Computed values

With ωB97M-V//r2SCAN+rVV10, we obtain for the ligand transfer O* + COCl2 → O-COCl* + Cl*, which hands Cl to a top Al atom (originally bonded to 3 O) on clean α-Al2O3(0001) surface (periodic surface cell, 1.37 nm² in area) (remark: not checked against measurements; includes a rearrangement of the surface) an E(product) − E(separated reactants) of -2.46 eV. Calculations on the reaction iPr-dad* → CH3CH(CH3)NCHCHNC(CH3)CH3* + H* on Ni/Si-terminated NiSi(010) (axes b < a < c) (iPr-dad: 1,4-diisopropyl-1,4-diazabutadiene) with r2SCAN+rVV10//rev-vdW-DF2 (remark: not checked against measurements) yield a ΔE_r (each adsorbed species calculated separately) of -0.34 eV. Calculations on the elementary step CH3CHCH* → CH3CCH* + H* on the Al/Cu-terminated η2-CuAl(001) surface, with cell axes ordered b < c < a with rev-vdW-DF2 (remark: not checked against measurements) yield a ΔE_r (each adsorbed species calculated separately) of 0.20 eV. With optB88-vdW//rev-vdW-DF2, we obtain for the reaction Zr(cyclo[C(CH3)CHCCHCH])(MeCp)* → Zr(MeCp)* + cyclo[C(CH3)CHCCHCH]* on Al-terminated D023-ZrAl3(110) (remark: this method puts whole depositions too far uphill; an adsorbate's ring lies on the surface, and has nearly left its metal) a ΔE_r (each adsorbed species calculated separately) of 0.19 eV. Calculations on the reaction Br* + H* → HBr(g) (recombinative desorption) at two top atoms that face each other across a trough (Ge-Br and Ge-H) on otherwise H-covered Si(110) (1.25 nm² cell) with HSE06-D3(BJ)//r2SCAN+rVV10 (remark: not checked against measurements) yield an energy change of reaction, final state = separated products of 2.67 eV. Calculations on SiIOCH(CH3)2* dissociating to CH3CH(CH3)O* + SiI* on Si/Ti-terminated C54 TiSi2(131) in the a < b < c axis convention with r2SCAN+rVV10//rev-vdW-DF2 (remark: not checked against measurements) yield a ΔE_r (each adsorbed species calculated separately) of -0.18 eV. With rev-vdW-DF2, we obtain for the reaction Si2Cl6* → 2 SiCl3* on Mo/Si-terminated tetragonal MoSi2(110) (remark: not checked against measurements) a ΔE_r (each adsorbed species calculated separately) of -1.13 eV. Calculations on the reaction HfCp2Cl2* → HfCpCl2* + (Cp)* on Si-terminated HfSi(210) (axes b < c < a) with RPBE//rev-vdW-DF2 (remark: this method puts whole depositions too far uphill) yield a ΔE_r (each adsorbed species calculated separately) of -0.76 eV. Calculations on cyclo[CH(SiCl2)CHCHCHCH]* → Cp(ads) + SiCl2* on the Si-terminated (110) surface of Mo5Si3 with optB88-vdW//rev-vdW-DF2 (remark: not checked against measurements) yield a ΔE_r (each adsorbed species calculated separately) of 0.34 eV. Calculations on the reaction TiCpCl* → TiCl* + (Cp)* on Si/Ti-terminated Ti5Si3(0001) with rev-vdW-DF2 (remark: this method puts whole depositions too far uphill; the program warned about an electronic state) yield a ΔE_r (each adsorbed species calculated separately) of 0.27 eV. With r2SCAN on r2SCAN+rVV10 geometries, we obtain for the reaction Zn-O + H2 → Zn-H + H-O of one molecule with one Zn-O bond in amorphous ZnSnO3 network (for a single typical 1.99 Å bond, target Zn 4-fold coordinated by O, leaving O 4-fold by Zn at 90°, 109° and 113° to the bond) (remark: the same calculation in r2SCAN+rVV10 missed its lab check on reaction energies; a learned potential made the glass; other bonds change too; the search is unsure in glasses with a metal; reducing the cations instead may be far more favourable) a reaction energy ΔE referenced to the isolated molecule and the bare glass, negative if favorable of 0.94 eV. Calculations on the reaction Sn-O + HBr → Sn-Br + H-O of one molecule with one Sn-O bond in amorphous SnO2 network (single 2.04 Å bond picked for low TS energy, attacked Sn 6-fold coordinated by O, leaving O 3-fold coordinated by Sn with its other bonds at 100° and 121° to this one) with r2SCAN+rVV10 (remark: this method missed its lab check on reaction energies; a learned potential made the glass; other bonds change too; the search is unsure in glasses with a metal; the molecule splits at another bond first; the attacked bond doesn't fully break) yield a reaction energy ΔE referenced to the isolated molecule and the bare glass, negative if favorable of 0.45 eV. With PBE0-D3(BJ) on r2SCAN+rVV10 geometries, we obtain for the reaction Si-Si + HCl → Si-Cl + H-Si of one molecule with one Si-Si bond in silicon-rich hydrogenated amorphous silicon nitride (SiN:H) with 13% H (modelled as Si52N56H16) (at one 2.43 Å bond picked for a low transition state, with the attacked Si bonded to 3 N and 1 Si, and the leaving Si to 1 H, 2 N and 1 Si at angles of 106°, 110° and 117° to the bond) (remark: the same calculation in r2SCAN+rVV10 missed its lab check on reaction energies; the glass is a bond-switching model; other bonds change too; the attacked bond doesn't fully break) a reaction energy ΔE referenced to the isolated molecule and the bare glass, negative if favorable of -0.05 eV. Calculations on the reaction Co(CH3C(O)CHC(CH2)O)(acac)2* → Co(acac)2* + CH3C(O)CHC(CH2)O* on Al/Co-terminated CoAl(110) (acac: acetylacetonate) with rev-vdW-DF2 (remark: this method puts whole depositions too far uphill; close to its periodic image, so may depend on the cell's size; the program warned about an electronic state) yield a ΔE_r (each adsorbed species calculated separately) of -1.16 eV. Calculations on the etch step (*N)SiF3 + HF(g) + NH3(g) → *NH + NH3(g) + SiF4(g) (HF breaking the last Si-N back bond, with NH3 as the proton's relay; once the site has reacted with 2 HF) on amorphous Si3N4 surface terminated with 4.3 NH2 and 4.3 NH per nm² (at the Si atom initially coordinated to three F at 1.57, 1.58 and 1.59 Å and one N at 1.68 Å, breaking the 1.68 Å bond, 1.16 nm² supercell) with RPBE//r2SCAN+rVV10 (remark: not checked against measurements; its edge-sharing tetrahedra may be unusually reactive; one patch of a glass that a learned potential made; one site of one small amorphous model; the reference surface relaxed to a lower form; the surface is metastable, as it has a lower form) yield a relative energy of the separated products (separated reactants = 0) of -1.40 eV, an E(adsorbed products) − E(separated reactants) of -1.58 eV and a combined desorption energy of the two volatile products of 0.18 eV. Calculations on dissociation of adsorbed N2H4 into 2 adsorbed NH2 on Pt(111) with rev-vdW-DF2 (remark: not checked against measurements) yield a ΔE_r (each adsorbed species calculated separately) of -0.70 eV. Calculations on the reaction Cu(hfac)(vtms)* + O* → Cu(vtms)* + CF3C(O)2CHC(CF3)O* on Cu(111) (hfac: hexafluoroacetylacetonate, vtms: vinyltrimethylsilane, SiC5H12) with RPBE//rev-vdW-DF2 (remark: this method puts whole depositions too far uphill) yield a ΔE_r (each adsorbed species calculated separately) of 0.40 eV. Calculations on the reaction CH2C(CH)O* → CHC(CH)O* + H* on Al/Ru-terminated RuAl(110) with RPBE//rev-vdW-DF2 (remark: not checked against measurements) yield a ΔE_r (each adsorbed species calculated separately) of 0.29 eV. With optB88-vdW//rev-vdW-DF2, we obtain for Ir(CH2CHCH2)3(ads) → Ir(CH2CHCH2)2(ads) + CH2CHCH2(ads) on Ir(100) (remark: this method puts whole depositions too far uphill) a ΔE_r (each adsorbed species calculated separately) of -4.06 eV. Calculations on the reaction Si2Cl6(g) → SiCl3* + SiCl3* (dissociative adsorption) at neighbouring atoms of two dimers in one row (bare Si and bare Si) on Si(001)-(2×1):H surface, apart from the reacting sites (slab model with a 2.36 nm² lateral cell) with ωB97M-V//r2SCAN+rVV10 (remark: not checked against measurements) yield an energy of the product relative to the separated reactants of -3.54 eV. Calculations on the ligand transfer F* + SiBr4 → Br* + SiFBr3, which hands Br to a top Mg atom (originally bonded to 5 F) on MgF2(110) (1.58 nm² cell) with r2SCAN+rVV10 (remark: not checked against measurements; the ligand ends on another atom) yield an energy of the separated products relative to the most strongly bound state found of 1.01 eV. With r2SCAN+rVV10, we obtain for the reaction Si-OH + CH3OH → Si-OCH3 + H2O of one molecule with one Si-OH bond in non-crystalline SiO2 with 1 mol of OH per 6 mol of Si (simulation cell Si36O75H6) (single typical site, bond length 1.61 Å, target Si coordination: 4 O, leaving O coordination: 1 H and 1 Si, angle to the bond at O: 123°) (remark: this method missed its lab check on reaction energies; the glass is a bond-switching model) an energy of reaction (referenced to the free gas and pristine glass, with the byproduct desorbed to the gas phase, negative when favorable) of 0.05 eV. With rev-vdW-DF2//r2SCAN+rVV10, we obtain for the etch step *Al + *NH2 + HCl(g) → *Al-Cl + NH3(g) (HCl turning NH2 into NH3; once the site has reacted with 1 HCl) on slab of AlN(10-10) with one NH2 adsorbed at each top-layer Al site and one H at each top-layer N site (simulation box with 0.93 nm² in-plane area) (remark: not checked against measurements; includes the relief of any strain from the step before) a relative energy of the separated products (separated reactants = 0) of 0.67 eV and an E(adsorbed products) − E(separated reactants) of 2.60 eV. With rev-vdW-DF2, we obtain for the reaction SiH3CH3* → SiH2CH3* + H* on Si-terminated TaSi2(10-12) precovered with 11.8 Si per nm² (1.53 nm² cell) (remark: not checked against measurements) a ΔE_r (each adsorbed species calculated separately) of -1.12 eV. With optB88-vdW//rev-vdW-DF2, we obtain for the surface reaction cyclo[C(CH3)CH2CH2CH2CH2](ads) → cyclo[C(CH3)CH2CH2CH2CH](ads) + H(ads) on ScSi(010) with Sc/Si termination (cell with c < a < b) (remark: not checked against measurements) a ΔE_r (each adsorbed species calculated separately) of 0.17 eV. Calculations on the reaction Si2H6* → 2 SiH3* on Ru/Si-terminated CsCl-type RuSi(110) precovered with 14.4 Si per nm² (slab area 0.97 × 10⁻¹⁴ cm² per cell) with optB88-vdW//rev-vdW-DF2 (remark: not checked against measurements; the surface itself rearranges) yield a ΔE_r (each adsorbed species calculated separately) of -0.71 eV. With rev-vdW-DF2//r2SCAN+rVV10, we obtain for the reaction Ga(CH3)2* + H* → GaCH3* + CH4(g) (elimination from an adsorbed fragment; the group's CH3 leaves with the other site's H) at two bonded surface atoms (Ge-Ga(CH3)2 and Ge-H) on otherwise H-terminated Ge(110) (slab model with a 1.36 nm² lateral cell) (remark: not checked against measurements) an energy change of reaction, final state = separated products of 0.20 eV, a ΔE_rxn (adsorbed products, before desorption) of 0.09 eV and a desorption energy E_des (gaseous product) of 0.12 eV. Calculations on the bimolecular surface reaction of Al(CH3)3F and WF5 adsorbates to Al(CH3)2F and W(CH3)F5 adsorbates on the (110) face of tungsten with r2SCAN+rVV10//rev-vdW-DF2 (remark: this method puts whole depositions too far uphill; a pose with a barely broken bond is lower; a bond is so stretched that an adsorbate may be little more than its pieces) yield a ΔE_r (each adsorbed species calculated separately) of 0.11 eV. Calculations on the etch step (*As)(*Cl)GaCl2 → the surface without it + GaCl3(g) (GaCl3 leaving; once the site has reacted with 3 Cl2) on bare In0.5Ga0.5As(110) (1.46 nm² cell) with r2SCAN+rVV10 (remark: not checked against measurements; the alloy is an ordered stand-in) yield a ΔE_rxn including desorption of the products of 1.21 eV. With r2SCAN+rVV10, we obtain for the reaction Al-O + NH3 → Al-NH2 + H-O of one molecule with one Al-O bond in amorphous Al2SiO5 network (one typical site with d(Al–O) = 1.8 Å, CN(attacked Al) = 4 O, CN(leaving O) = 1 Si + 2 Al, angles at O = 92° and 138° to this bond) (remark: this method missed its lab check on reaction energies; a learned potential made the glass; other bonds change too; the search is unsure in glasses with a metal) a reaction energy ΔE referenced to the isolated molecule and the bare glass, negative if favorable of 1.47 eV. Calculations on the decomposition CH3OH* → CH3* + OH* at 2.3 (EtCp) nm⁻² precoverage on Mo(110) (slab area 1.75 × 10⁻¹⁴ cm² per cell) with optB88-vdW//rev-vdW-DF2 (remark: not checked against measurements) yield a ΔE_r (each adsorbed species calculated separately) of -1.82 eV. With r2SCAN+rVV10//rev-vdW-DF2, we obtain for the reaction Rh(acac)(cod)* → Rh(cod)* + acac* on Rh(100) (acac: acetylacetonate, cod: 1,5-cyclooctadiene) (remark: this method puts whole depositions too far uphill) a ΔE_r (each adsorbed species calculated separately) of -0.17 eV.